Computed values

At the r2SCAN level, a Zn atom (bonded to 4 O; 2.77 Å from the defect) at interstitial H (charge -1; as H on metal; nearest metals Zn at 1.7 Å, Zn at 1.7 Å, Zn at 2.2 Å, Zn at 2.8 Å and Zn at 3.4 Å) in amorphous Ga-Zn oxide (Ga:Zn = 1:5) (remark: not checked against measurements; a learned potential made the glass; usually not the lowest form at this charge; without the cell's charged background, about 0.2 eV higher per unit of positive charge; with the core hole its sign may differ) shows a Zn 1s XPS binding energy shift (initial-state approximation) referenced to the mean of all Zn sites in the defect-free film of -0.27 eV and an initial-state zinc 1s core-electron binding energy minus that of the same atom without the defect of -0.09 eV.